Formula & Case & Functional & Remark & Ground-state Bader charge of Hf [e] & Bader charge of Hf with the core hole (hole charge included) [e] \\
\hline
amorphous HfO$_2$ surface at a coverage of 6.7 OH per nm² & surface Hf atom (bonded to 5 O, and to F of the adsorbate; 1.3 Å below the adsorbate-free surface's top heavy atom) beside reacted F2 (split into 2 × F (on Hf)), coverage 0.84 per nm² & r²SCAN on r²SCAN+rVV10 geometries & one small patch, and a learned potential made the glass; other products may be lower & 2.72 & 2.90 \\